formula; symmetry; system; method; remark; isotropic ¹³C hyperfine coupling constant [MHz]; dipolar ¹³C hyperfine coupling constant T (A∥ = a_iso + 2T) [MHz]; site spin magnetisation (Voronoi-cell integration) [electrons]; s-projected spin magnetization within the atom's PAW sphere [electrons]; p-orbital spin population in the atom's PAW sphere [electrons]
4H-silicon carbide; P63mc; antisite Si on the C sublattice paired with an O-on-C substitution, 4H polytype, charge +1, spin 1/2, on the hexagonal site of C and the quasi-cubic site of C, about Cs symmetry, nucleus: C with 4 Si at 1.88 to 1.89 Å, 4.64 Å from the atom with the most spin; hybrid DFT (HSE06); this charge is never the stable one; 16.1; 1.39; 0.015; 0.002; 0.007